Simulation summary

rhombohedral cesium potassium cobalt hydride (CsK2CoH6) [#148] | HSE06 | calculated least direct gap: 4.27 eV | calculated band gap with spin-orbit coupling: 4.22 eV